Computed values

crystal & symmetry & system & theory & result \\
\hline
trigonal SnCdTe$_2$ & P3m1, no. 156 & +3% biaxial strain in the (0001) plane, other dimensions held & r2SCAN+rVV10 & strain-induced change in total energy 13.60 meV/atom; direction-averaged in-plane stress σ$_{ip}$ (positive for tension) 1.902 GPa \\
monoclinic GaTe & - & +1.5% uniaxial strain along [010] & rVV10 & strain-induced change in total energy 1.134 meV/atom; uniaxial stress (tension positive) 0.763 GPa \\
rhombohedral BiTlF$_6$ & R$\bar{3}$, no. 148 & +1.2% biaxial strain in the (10-10) plane & r²SCAN & strain-induced change in total energy 0.529 meV/atom; direction-averaged in-plane stress σ$_{ip}$ (positive for tension) 0.411 GPa \\
rhombohedral PbSnS$_2$ & R$\bar{3}$m, no. 166 & +0.5% biaxial strain in the (0001) plane & PBEsol & strain-induced change in total energy 0.294 meV/atom; direction-averaged in-plane stress σ$_{ip}$ (positive for tension) 0.411 GPa \\
SnZnS2 & R3m & +1.5% biaxial strain in the (0001) plane, other dimensions held & r2SCAN+rVV10 & strain-induced change in total energy 4.066 meV/atom; direction-averaged in-plane stress σ$_{ip}$ (positive for tension) 1.817 GPa \\
B3 ZnO & - & -0.8% biaxial strain in the (110) plane & PBEsol & strain-induced change in total energy 1.378 meV/atom; direction-averaged in-plane stress σ$_{ip}$ (positive for tension) -1.664 GPa \\
orthorhombic Sc$_3$InN$_4$ & Cmmm, no. 65 & +4.5% biaxial strain in the (001) plane, other dimensions held & PBEsol & strain-induced change in total energy 65.00 meV/atom; direction-averaged in-plane stress σ$_{ip}$ (positive for tension) 18.32 GPa \\
trigonal HfSn$_3$SSe$_7$ & P3m1, no. 156 & +2.4% biaxial strain in the (0001) plane & rVV10 & strain-induced change in total energy 9.793 meV/atom; direction-averaged in-plane stress σ$_{ip}$ (positive for tension) 2.381 GPa \\
2H-WS$_2$ & P6$_3$/mmc, no. 194 & +1% biaxial strain in the (0001) plane & rev-vdW-DF2 & strain-induced change in total energy 3.052 meV/atom; direction-averaged in-plane stress σ$_{ip}$ (positive for tension) 2.823 GPa \\
rhombohedral GaAl$_3$N$_4$ & R$\bar{3}$m, no. 166 & -2% biaxial strain in the (0001) plane & PET-MAD-S 1.6 (machine-learned potential) & strain-induced change in total energy 14.50 meV/atom; direction-averaged in-plane stress σ$_{ip}$ (positive for tension) -14.21 GPa \\
rhombohedral PbBrI & R$\bar{3}$m, no. 166 & -2% biaxial strain in the (0001) plane & r2SCAN+D3(BJ) & strain-induced change in total energy 2.866 meV/atom; direction-averaged in-plane stress σ$_{ip}$ (positive for tension) -0.599 GPa \\
chalcopyrite ZnSiSb$_2$ & - & +1% biaxial strain in the (100) plane & r²SCAN & strain-induced change in total energy 1.585 meV/atom; direction-averaged in-plane stress σ$_{ip}$ (positive for tension) 0.911 GPa \\
ZrPtGe & F-43m & -1.5% biaxial strain in the (001) plane & PET-OMat-S (machine-learned potential) & strain-induced change in total energy 5.349 meV/atom; direction-averaged in-plane stress σ$_{ip}$ (positive for tension) -2.906 GPa \\
hexagonal SrZnOTe & P6$_3$mc, no. 186 & +1.5% biaxial strain in the (10-10) plane, other dimensions held & PBEsol & strain-induced change in total energy 3.490 meV/atom; direction-averaged in-plane stress σ$_{ip}$ (positive for tension) 1.575 GPa \\
triclinic CsSiS$_3$ & P$\bar{1}$, no. 2 & -0.75% uniaxial strain along [100] & PET-OMat-S (machine-learned potential) & strain-induced change in total energy 0.347 meV/atom; uniaxial stress (tension positive) -0.508 GPa \\
SnGe5Si2 & Cmm2 & +4.5% biaxial strain in the (001) plane & PET-OMat-S (machine-learned potential) & strain-induced change in total energy 29.71 meV/atom; direction-averaged in-plane stress σ$_{ip}$ (positive for tension) 4.059 GPa \\
trigonal SnPtS$_4$ & P$\bar{3}$m1, no. 164 & +4.5% uniaxial strain along [1-100], other dimensions held & r2SCAN+D3(BJ) & strain-induced change in total energy 20.80 meV/atom; uniaxial stress (tension positive) 6.954 GPa \\
rhombohedral Ga$_5$Al$_2$As$_4$Sb$_3$ & R3m, no. 160 & -0.5% biaxial strain in the (10-10) plane & r²SCAN & strain-induced change in total energy 0.508 meV/atom; direction-averaged in-plane stress σ$_{ip}$ (positive for tension) -0.667 GPa \\
wurtzite ZnTe & - & +1.12% shear strain between [0001] and [1-100] & PET-MAD-S 1.6+D3(BJ) (machine-learned potential) & strain-induced change in total energy 0.193 meV/atom; tangential stress 0.210 GPa \\
Rb2PdH6 & Fm-3m & +1.6% uniaxial strain along [110] & PET-OMat-S+D3(BJ) (machine-learned potential) & strain-induced change in total energy 0.251 meV/atom; uniaxial stress (tension positive) 0.303 GPa \\
monoclinic Ba$_2$CuNiO$_4$ & C2/m, no. 12 & -2% biaxial strain in the (001) plane & SevenNet-l3i5+D3(BJ) (machine-learned potential) & strain-induced change in total energy 7.161 meV/atom; direction-averaged in-plane stress σ$_{ip}$ (positive for tension) -3.706 GPa \\
tetragonal TaP & I4$_1$md, no. 109 & -1.6% biaxial strain in the (001) plane & r²SCAN & strain-induced change in total energy 10.44 meV/atom; direction-averaged in-plane stress σ$_{ip}$ (positive for tension) -6.919 GPa \\
tetragonal HfThCl$_8$ & I$\bar{4}$m2, no. 119 & +1% biaxial strain in the (110) plane & PBEsol & strain-induced change in total energy 0.790 meV/atom; direction-averaged in-plane stress σ$_{ip}$ (positive for tension) 0.510 GPa \\
monoclinic PNO & Cc, no. 9 & +3% biaxial strain in the (001) plane, other dimensions held & PBEsol & strain-induced change in total energy 5.615 meV/atom; direction-averaged in-plane stress σ$_{ip}$ (positive for tension) 2.674 GPa \\
orthorhombic Cs$_2$CdS$_2$ & Ibam, no. 72 & -0.8% biaxial strain in the (010) plane & MS1 & strain-induced change in total energy 0.717 meV/atom; direction-averaged in-plane stress σ$_{ip}$ (positive for tension) -0.314 GPa \\
hexagonal Co$_3$Si & P6$_3$/mmc, no. 194 & +2.4% uniaxial strain along [0001], other dimensions held & PET-MAD-S 1.6 (machine-learned potential) & strain-induced change in total energy 7.985 meV/atom; uniaxial stress (tension positive) 10.33 GPa \\
CdI2-type SiS$_2$ & - & -1.5% biaxial strain in the (0001) plane & BEEF-vdW & strain-induced change in total energy 6.565 meV/atom; direction-averaged in-plane stress σ$_{ip}$ (positive for tension) -3.556 GPa \\
rhombohedral perovskite KNbO$_3$ & - & +1.5% uniaxial strain along [1-100], other dimensions held & PBEsol & strain-induced change in total energy 2.027 meV/atom; uniaxial stress (tension positive) 3.286 GPa \\
hcp Al & P63/mmc & -0.8% uniaxial strain along [0001] & EAM (force field) & strain-induced change in total energy 0.151 meV/atom; uniaxial stress (tension positive) -0.349 GPa \\
rhombohedral PtN$_2$O$_2$ & R$\bar{3}$m, no. 166 & +4.5% biaxial strain in the (0001) plane & r2SCAN+D3(BJ) & strain-induced change in total energy 39.60 meV/atom; direction-averaged in-plane stress σ$_{ip}$ (positive for tension) 10.35 GPa \\
Cu4Hg2SiGeS8 & Pm & -1% uniaxial strain along [100] & PBEsol & strain-induced change in total energy 0.745 meV/atom; uniaxial stress (tension positive) -1.250 GPa \\
SrMgAgSn2 & I-4m2 & +3% uniaxial strain along [001] & SevenNet-l3i5 (machine-learned potential) & strain-induced change in total energy 2.736 meV/atom; uniaxial stress (tension positive) 1.076 GPa \\